First-principles data

[transition-state theory with Eckart tunneling on CCSD(T)//ωB97X-D3(BJ)] protolytic elimination of CH4 from In(CH3)3 + N2H4 to form In(NH2NH)(CH3)2 in the gas phase (remark: the same calculation in ωB97M-V missed its lab check on rates; its basis overbinds saddles with such heavy atoms, so the barrier is probably too low): log₁₀[k∞(100 °C)/(cm³ molec⁻¹ s⁻¹)] = -22.6, log₁₀[k∞(200 °C)/(cm³ molec⁻¹ s⁻¹)] = -20.9, log₁₀[k∞(300 °C)/(cm³ molec⁻¹ s⁻¹)] = -19.7, log₁₀[k∞(400 °C)/(cm³ molec⁻¹ s⁻¹)] = -18.8
[transition-state theory with Eckart tunneling on PW6B95-D3(BJ)//ωB97X-D3(BJ) (ωB97X-V for some structures)] vapor-phase SiF2 insertion into a bond of WF6 producing W(SiF3)F5 (remark: the same calculation in ωB97M-V missed its lab check on rates; may be far slower at low pressure): log₁₀[k∞(100 °C)/(cm³ molec⁻¹ s⁻¹)] = -20.8, log₁₀[k∞(200 °C)/(cm³ molec⁻¹ s⁻¹)] = -19.3, log₁₀[k∞(300 °C)/(cm³ molec⁻¹ s⁻¹)] = -18.3, log₁₀[k∞(400 °C)/(cm³ molec⁻¹ s⁻¹)] = -17.6
[transition-state theory with Eckart tunneling on r2SCAN-D4//ωB97X-D3(BJ)] gas-phase protolysis WH2Cp2 + N2H4 → WH(NH2NH)Cp2 + H2 (remark: the same calculation in ωB97M-V missed its lab check on rates): log₁₀[k∞(100 °C)/(cm³ molec⁻¹ s⁻¹)] = -47.5, log₁₀[k∞(200 °C)/(cm³ molec⁻¹ s⁻¹)] = -40.4, log₁₀[k∞(300 °C)/(cm³ molec⁻¹ s⁻¹)] = -35.8, log₁₀[k∞(400 °C)/(cm³ molec⁻¹ s⁻¹)] = -32.5
[transition-state theory with Eckart tunneling on ωB97M-V//ωB97X-D3(BJ)] silylation channel of the gas-phase Rh(CH2CHCH2)3 + SiHCl3 reaction leading to Rh(CH2CHCH2)2(SiCl3) + CH3CHCH2 (remark: not checked against measurements): log₁₀[k∞(100 °C)/(cm³ molec⁻¹ s⁻¹)] = -19.1, log₁₀[k∞(200 °C)/(cm³ molec⁻¹ s⁻¹)] = -18.3, log₁₀[k∞(300 °C)/(cm³ molec⁻¹ s⁻¹)] = -17.7, log₁₀[k∞(400 °C)/(cm³ molec⁻¹ s⁻¹)] = -17.4
[transition-state theory with Eckart tunneling on r2SCAN-D4//ωB97X-D3(BJ)] the gas-phase silylation Pt(MeCp)(CH3)3 + SiH4 → Pt(SiH3)(CH3)3 + MeCpH, MeCpH: 1-methylcyclopentadiene (remark: not checked against measurements): log₁₀[k∞(100 °C)/(cm³ molec⁻¹ s⁻¹)] = -30.4, log₁₀[k∞(200 °C)/(cm³ molec⁻¹ s⁻¹)] = -26.9, log₁₀[k∞(300 °C)/(cm³ molec⁻¹ s⁻¹)] = -24.6, log₁₀[k∞(400 °C)/(cm³ molec⁻¹ s⁻¹)] = -23.0
[transition-state theory with Eckart tunneling on ωB97M-V//ωB97X-D3(BJ)] the gas-phase oxygen transfer Ir(acac)(CO) + N2O → IrO(acac)(CO) + N2, acac: acetylacetonate (remark: this method missed its lab check on rates; needs a change of spin, so may be far slower; strong spin-orbit coupling is left out): log10(k∞/cm³ molecule⁻¹ s⁻¹) at 100 °C on the singlet surface = -16.3, log10(k∞/cm³ molecule⁻¹ s⁻¹) at 200 °C on the singlet surface = -15.8, log10(k∞/cm³ molecule⁻¹ s⁻¹) at 300 °C on the singlet surface = -15.5, log10(k∞/cm³ molecule⁻¹ s⁻¹) at 400 °C on the singlet surface = -15.2
[transition-state theory with Eckart tunneling on r2SCAN-D4//ωB97X-D3(BJ)] the gas-phase reaction HfCpCl3 + Si(CH3)(OSiH3)3 → Hf(CH3)CpCl2 + SiCl(OSiH3)3, second reactant: a molecular model of a methyl; surface modeled: a low-k organosilicate (remark: not checked against measurements; another of the model's groups binds in the highest saddle, which may lie too low): log₁₀[k∞(100 °C)/(cm³ molec⁻¹ s⁻¹)] = -42.3, log₁₀[k∞(200 °C)/(cm³ molec⁻¹ s⁻¹)] = -37.2, log₁₀[k∞(300 °C)/(cm³ molec⁻¹ s⁻¹)] = -33.8, log₁₀[k∞(400 °C)/(cm³ molec⁻¹ s⁻¹)] = -31.4
[transition-state theory with Eckart tunneling on PBE0-D3(BJ)//ωB97X-D3(BJ)] the gas-phase protolysis Ru(CH3)Cp(CO)2 + HI → RuCpI(CO)2 + CH4 (remark: the same calculation in ωB97M-V missed its lab check on rates): log₁₀[k∞(100 °C)/(cm³ molec⁻¹ s⁻¹)] = -21.2, log₁₀[k∞(200 °C)/(cm³ molec⁻¹ s⁻¹)] = -19.6, log₁₀[k∞(300 °C)/(cm³ molec⁻¹ s⁻¹)] = -18.5, log₁₀[k∞(400 °C)/(cm³ molec⁻¹ s⁻¹)] = -17.7
[transition-state theory with Eckart tunneling on PW6B95-D3(BJ)//ωB97X-D3(BJ)] gas-phase reaction HfCl4 + Si(OH)(OSiH3)3 → Hf(OSi(OSiH3)3)Cl3 + HCl, second reactant: a molecular model of a lone silanol; surface modeled: silica (remark: not checked against measurements; another of the model's groups binds in the highest saddle, which may lie too low; overstated, as the saddle lies below the reactants): log₁₀[k∞(100 °C)/(cm³ molec⁻¹ s⁻¹)] = -13.7, log₁₀[k∞(200 °C)/(cm³ molec⁻¹ s⁻¹)] = -14.4, log₁₀[k∞(300 °C)/(cm³ molec⁻¹ s⁻¹)] = -14.8, log₁₀[k∞(400 °C)/(cm³ molec⁻¹ s⁻¹)] = -15.0
[transition-state theory with Eckart tunneling on PBE0-D3(BJ)//ωB97X-D3(BJ) (ωB97X-V for some structures)] the gas-phase silylation MoOCl4 + SiH4 → MoO(SiH3)Cl3 + HCl (remark: not checked against measurements): log₁₀[k∞(100 °C)/(cm³ molec⁻¹ s⁻¹)] = -27.7, log₁₀[k∞(200 °C)/(cm³ molec⁻¹ s⁻¹)] = -24.5, log₁₀[k∞(300 °C)/(cm³ molec⁻¹ s⁻¹)] = -22.4, log₁₀[k∞(400 °C)/(cm³ molec⁻¹ s⁻¹)] = -20.9
[transition-state theory with Eckart tunneling on r2SCAN-D4//ωB97X-D3(BJ)] gas-phase reaction HfI4 + Si(OCH3)(OSiH3)3 → Hf(OSi(OSiH3)3)I3 + CH3I, second reactant: a molecular model of a methoxy group; surface modeled: silica (remark: not checked against measurements; another of the model's groups binds in the highest saddle, which may lie too low): log₁₀[k∞(100 °C)/(cm³ molec⁻¹ s⁻¹)] = -34.2, log₁₀[k∞(200 °C)/(cm³ molec⁻¹ s⁻¹)] = -30.6, log₁₀[k∞(300 °C)/(cm³ molec⁻¹ s⁻¹)] = -28.1, log₁₀[k∞(400 °C)/(cm³ molec⁻¹ s⁻¹)] = -26.3
[transition-state theory with Eckart tunneling on PBE0-D3(BJ)//ωB97X-D3(BJ)] bimolecular gas-phase exchange SiHCl3 + SiH2Cl2 → SiCl4 + SiH3Cl (remark: not checked against measurements): log₁₀[k∞(100 °C)/(cm³ molec⁻¹ s⁻¹)] = -38.9, log₁₀[k∞(200 °C)/(cm³ molec⁻¹ s⁻¹)] = -33.8, log₁₀[k∞(300 °C)/(cm³ molec⁻¹ s⁻¹)] = -30.4, log₁₀[k∞(400 °C)/(cm³ molec⁻¹ s⁻¹)] = -28.0
[transition-state theory with Eckart tunneling on CCSD(T)//ωB97X-D3(BJ)] the gas-phase ligand exchange TiCpCl3 + AlH3 → TiHCpCl2 + AlH2Cl (remark: not checked against measurements; in ωB97M-V at 300 °C it's limited by collisions, so only an upper bound; overstated, as the saddle lies below the reactants; its basis overbinds saddles with such heavy atoms, so the barrier is probably too low): log₁₀[k∞(100 °C)/(cm³ molec⁻¹ s⁻¹)] = -9.4, log₁₀[k∞(200 °C)/(cm³ molec⁻¹ s⁻¹)] = -9.3, log₁₀[k∞(300 °C)/(cm³ molec⁻¹ s⁻¹)] = -9.3, log₁₀[k∞(400 °C)/(cm³ molec⁻¹ s⁻¹)] = -9.6
[transition-state theory with Eckart tunneling on ωB97M-V//ωB97X-D3(BJ)] the gas-phase ligand exchange GaF3 + BH3 → GaHF2 + BH2F (remark: not checked against measurements; in ωB97M-V at 300 °C it's limited by collisions, so only an upper bound; overstated, as the saddle lies below the reactants): log₁₀[k∞(100 °C)/(cm³ molec⁻¹ s⁻¹)] = -9.2, log₁₀[k∞(200 °C)/(cm³ molec⁻¹ s⁻¹)] = -9.2, log₁₀[k∞(300 °C)/(cm³ molec⁻¹ s⁻¹)] = -9.1, log₁₀[k∞(400 °C)/(cm³ molec⁻¹ s⁻¹)] = -9.1
[transition-state theory with Eckart tunneling on PW6B95-D3(BJ)//ωB97X-D3(BJ)] silylation channel of the gas-phase SiH(CH3)3 + SiH4 reaction leading to CH3Si(CH3)2SiH3 + H2 (remark: not checked against measurements): log₁₀[k∞(100 °C)/(cm³ molec⁻¹ s⁻¹)] = -53.2, log₁₀[k∞(200 °C)/(cm³ molec⁻¹ s⁻¹)] = -44.6, log₁₀[k∞(300 °C)/(cm³ molec⁻¹ s⁻¹)] = -38.9, log₁₀[k∞(400 °C)/(cm³ molec⁻¹ s⁻¹)] = -34.9
[transition-state theory with Eckart tunneling on PBE0-D3(BJ)//ωB97X-D3(BJ)] addition channel of the gas-phase VOCl3 + H2 reaction leading to VH(OH)Cl3 (remark: not checked against measurements; may be far slower at low pressure): log₁₀[k∞(100 °C)/(cm³ molec⁻¹ s⁻¹)] = -36.8, log₁₀[k∞(200 °C)/(cm³ molec⁻¹ s⁻¹)] = -31.7, log₁₀[k∞(300 °C)/(cm³ molec⁻¹ s⁻¹)] = -28.4, log₁₀[k∞(400 °C)/(cm³ molec⁻¹ s⁻¹)] = -25.9
[transition-state theory with Eckart tunneling on r2SCAN-D4//ωB97X-D3(BJ)] gas-phase reaction H2O + Si(OH)3(Si(OH)3) → SiH(OH)3 + Si(OH)4, second reactant: a molecular model of an oxygen vacancy, which is an Si-Si bond; surface modeled: silica (remark: not checked against measurements): log₁₀[k∞(100 °C)/(cm³ molec⁻¹ s⁻¹)] = -30.7, log₁₀[k∞(200 °C)/(cm³ molec⁻¹ s⁻¹)] = -27.3, log₁₀[k∞(300 °C)/(cm³ molec⁻¹ s⁻¹)] = -25.0, log₁₀[k∞(400 °C)/(cm³ molec⁻¹ s⁻¹)] = -23.3
[transition-state theory with Eckart tunneling on PBE0-D3(BJ)//ωB97X-D3(BJ)] the gas-phase protolysis TiF4 + N2H4 → Ti(NH2NH)F3 + HF (remark: the same calculation in ωB97M-V missed its lab check on rates): log₁₀[k∞(100 °C)/(cm³ molec⁻¹ s⁻¹)] = -18.7, log₁₀[k∞(200 °C)/(cm³ molec⁻¹ s⁻¹)] = -17.7, log₁₀[k∞(300 °C)/(cm³ molec⁻¹ s⁻¹)] = -16.9, log₁₀[k∞(400 °C)/(cm³ molec⁻¹ s⁻¹)] = -16.4
[transition-state theory with Eckart tunneling on PBE0-D3(BJ)//ωB97X-D3(BJ)] the gas-phase reaction MoOCl4 + SiH3OH → MoO(OSiH3)Cl3 + HCl, second reactant: a molecular model of a lone silanol, in its smallest model; surface modeled: silica (remark: not checked against measurements): log₁₀[k∞(100 °C)/(cm³ molec⁻¹ s⁻¹)] = -16.4, log₁₀[k∞(200 °C)/(cm³ molec⁻¹ s⁻¹)] = -16.0, log₁₀[k∞(300 °C)/(cm³ molec⁻¹ s⁻¹)] = -15.8, log₁₀[k∞(400 °C)/(cm³ molec⁻¹ s⁻¹)] = -15.5
[transition-state theory with Eckart tunneling on PW6B95-D3(BJ)//ωB97X-D3(BJ)] the gas-phase protolysis SiHCl3 + HCOOH → SiHCl2OCHO + HCl (remark: the same calculation in ωB97M-V missed its lab check on rates): log₁₀[k∞(100 °C)/(cm³ molec⁻¹ s⁻¹)] = -24.4, log₁₀[k∞(200 °C)/(cm³ molec⁻¹ s⁻¹)] = -22.4, log₁₀[k∞(300 °C)/(cm³ molec⁻¹ s⁻¹)] = -21.0, log₁₀[k∞(400 °C)/(cm³ molec⁻¹ s⁻¹)] = -20.1
[transition-state theory with Eckart tunneling on r2SCAN-D4//ωB97X-D3(BJ)] gas-phase reaction CoCp(CO)2 + Si(NH2)4 → Co(NH2)(CO)2 + Si(NH2)3(cyclo[CHCHCHCHCH]), second reactant: a molecular model of an amino group; surface modeled: silicon nitride (remark: not checked against measurements; another of the model's groups binds in the highest saddle, which may lie too low; needs a change of spin, so may be far slower): log₁₀ k∞ at 100 °C (triplet PES, k∞ in cm³ molec⁻¹ s⁻¹) = -42.9, log₁₀ k∞ at 200 °C (triplet PES, k∞ in cm³ molec⁻¹ s⁻¹) = -37.0, log₁₀ k∞ at 300 °C (triplet PES, k∞ in cm³ molec⁻¹ s⁻¹) = -33.2, log₁₀ k∞ at 400 °C (triplet PES, k∞ in cm³ molec⁻¹ s⁻¹) = -30.5
[transition-state theory with Eckart tunneling on PBE0-D3(BJ)//ωB97X-D3(BJ) (ωB97X-V for some structures)] gas-phase reaction MoO2Br2 + Si(NH2)4 → MoO(OSi(NH2)3)(NH2)Br2, second reactant: a molecular model of an amino group; surface modeled: silicon nitride (remark: not checked against measurements; another of the model's groups binds in the highest saddle, which may lie too low; overstated, as the saddle lies below the reactants): log₁₀[k∞(100 °C)/(cm³ molec⁻¹ s⁻¹)] = -14.8, log₁₀[k∞(200 °C)/(cm³ molec⁻¹ s⁻¹)] = -15.1, log₁₀[k∞(300 °C)/(cm³ molec⁻¹ s⁻¹)] = -15.3, log₁₀[k∞(400 °C)/(cm³ molec⁻¹ s⁻¹)] = -15.4
[transition-state theory with Eckart tunneling on PBE0-D3(BJ)//ωB97X-D3(BJ)] gas-phase reaction MoH2Cp2 + cyclo[OSiH2OSiH2] → MoH(OSiH2OSiH3)Cp2, second reactant: a molecular model of a siloxane ring of two Si; surface modeled: silica (remark: not checked against measurements): log₁₀[k∞(100 °C)/(cm³ molec⁻¹ s⁻¹)] = -34.7, log₁₀[k∞(200 °C)/(cm³ molec⁻¹ s⁻¹)] = -30.3, log₁₀[k∞(300 °C)/(cm³ molec⁻¹ s⁻¹)] = -27.5, log₁₀[k∞(400 °C)/(cm³ molec⁻¹ s⁻¹)] = -25.4
[transition-state theory with Eckart tunneling on PBE0-D3(BJ)//ωB97X-D3(BJ)] gas-phase reaction WF6 + SiH(NH2)3 → WHF5 + SiF(NH2)3, second reactant: a molecular model of a hydride on nitride; surface modeled: silicon nitride (remark: not checked against measurements; part of the path wasn't followed, so the barrier may be higher): log₁₀[k∞(100 °C)/(cm³ molec⁻¹ s⁻¹)] = -21.8, log₁₀[k∞(200 °C)/(cm³ molec⁻¹ s⁻¹)] = -20.3, log₁₀[k∞(300 °C)/(cm³ molec⁻¹ s⁻¹)] = -19.4, log₁₀[k∞(400 °C)/(cm³ molec⁻¹ s⁻¹)] = -18.7
[transition-state theory with Eckart tunneling on r2SCAN-D4//ωB97X-D3(BJ)] the gas-phase silylation CrO2Cl2 + SiH4 → CrO2(SiH3)Cl + HCl (remark: not checked against measurements; a lower saddle may exist): log₁₀[k∞(100 °C)/(cm³ molec⁻¹ s⁻¹)] = -35.9, log₁₀[k∞(200 °C)/(cm³ molec⁻¹ s⁻¹)] = -31.1, log₁₀[k∞(300 °C)/(cm³ molec⁻¹ s⁻¹)] = -27.9, log₁₀[k∞(400 °C)/(cm³ molec⁻¹ s⁻¹)] = -25.6
[transition-state theory with Eckart tunneling on ωB97M-V//ωB97X-D3(BJ)] gas-phase reaction Ru(tmm)(CO)2 + Si(OH)3(Si(OH)3) → Ru(Si(OH)3)2(tmm)(CO)2, second reactant: a molecular model of an oxygen vacancy, which is an Si-Si bond; surface modeled: silica; tmm: trimethylenemethane (remark: not checked against measurements; overstated, as the saddle lies below the reactants): log₁₀[k∞(100 °C)/(cm³ molec⁻¹ s⁻¹)] = -13.2, log₁₀[k∞(200 °C)/(cm³ molec⁻¹ s⁻¹)] = -14.0, log₁₀[k∞(300 °C)/(cm³ molec⁻¹ s⁻¹)] = -14.5, log₁₀[k∞(400 °C)/(cm³ molec⁻¹ s⁻¹)] = -14.8
[transition-state theory with Eckart tunneling on CCSD(T)//ωB97X-D3(BJ)] the gas-phase protolysis Ni(CH2CHCH2)2 + HCl → Ni(CH2CHCH2)Cl + CH3CHCH2 (remark: the same calculation in ωB97M-V missed its lab check on rates; a large T1 diagnostic; its basis overbinds saddles with such heavy atoms, so the barrier is probably too low): log₁₀[k∞(100 °C)/(cm³ molec⁻¹ s⁻¹)] = -17.8, log₁₀[k∞(200 °C)/(cm³ molec⁻¹ s⁻¹)] = -16.8, log₁₀[k∞(300 °C)/(cm³ molec⁻¹ s⁻¹)] = -16.1, log₁₀[k∞(400 °C)/(cm³ molec⁻¹ s⁻¹)] = -15.6
[transition-state theory with Eckart tunneling on PBE0-D3(BJ)//ωB97X-D3(BJ)] the gas-phase reaction MoH2Cp2 + C6H5OH → MoH(OC6H5)Cp2 + H2, second reactant: a molecular model of a phenolic hydroxyl; surface modeled: an oxidised carbon mask, or a resist (remark: not checked against measurements): log₁₀[k∞(100 °C)/(cm³ molec⁻¹ s⁻¹)] = -38.5, log₁₀[k∞(200 °C)/(cm³ molec⁻¹ s⁻¹)] = -33.6, log₁₀[k∞(300 °C)/(cm³ molec⁻¹ s⁻¹)] = -30.4, log₁₀[k∞(400 °C)/(cm³ molec⁻¹ s⁻¹)] = -28.0
[transition-state theory with Eckart tunneling on ωB97M-V//ωB97X-D3(BJ)] the gas-phase ligand exchange MoO2Cl2 + SiH(CH3)3 → MoH(O)2Cl + SiCl(CH3)3 (remark: not checked against measurements): log₁₀[k∞(100 °C)/(cm³ molec⁻¹ s⁻¹)] = -25.9, log₁₀[k∞(200 °C)/(cm³ molec⁻¹ s⁻¹)] = -23.6, log₁₀[k∞(300 °C)/(cm³ molec⁻¹ s⁻¹)] = -22.0, log₁₀[k∞(400 °C)/(cm³ molec⁻¹ s⁻¹)] = -20.9
[transition-state theory with Eckart tunneling on PBE0-D3(BJ)//ωB97X-D3(BJ)] silylation channel of the gas-phase MoO2Cl2 + SiH4 reaction leading to MoO2(SiH3)Cl + HCl (remark: not checked against measurements): log₁₀[k∞(100 °C)/(cm³ molec⁻¹ s⁻¹)] = -33.5, log₁₀[k∞(200 °C)/(cm³ molec⁻¹ s⁻¹)] = -29.1, log₁₀[k∞(300 °C)/(cm³ molec⁻¹ s⁻¹)] = -26.1, log₁₀[k∞(400 °C)/(cm³ molec⁻¹ s⁻¹)] = -24.0
[transition-state theory with Eckart tunneling on PBE0-D3(BJ)//ωB97X-D3(BJ)] gas-phase silylation MoO2(acac)2 + Si2H6 → MoO2(SiH3)(acac) + SiH3OC(CH3)(CHC(CH3)(O)), acac: acetylacetonate (remark: not checked against measurements; part of the path wasn't followed, so the barrier may be higher): log₁₀[k∞(100 °C)/(cm³ molec⁻¹ s⁻¹)] = -39.3, log₁₀[k∞(200 °C)/(cm³ molec⁻¹ s⁻¹)] = -34.3, log₁₀[k∞(300 °C)/(cm³ molec⁻¹ s⁻¹)] = -31.0, log₁₀[k∞(400 °C)/(cm³ molec⁻¹ s⁻¹)] = -28.7
[transition-state theory with Eckart tunneling on ωB97M-V//ωB97X-D3(BJ)] addition channel of the gas-phase MoOCl4 + BH3 reaction leading to MoH(BH2O)Cl4 (remark: not checked against measurements; one step's saddle wasn't found in DFT; may be far slower at low pressure): log₁₀[k∞(100 °C)/(cm³ molec⁻¹ s⁻¹)] = -15.1, log₁₀[k∞(200 °C)/(cm³ molec⁻¹ s⁻¹)] = -14.6, log₁₀[k∞(300 °C)/(cm³ molec⁻¹ s⁻¹)] = -14.3, log₁₀[k∞(400 °C)/(cm³ molec⁻¹ s⁻¹)] = -14.0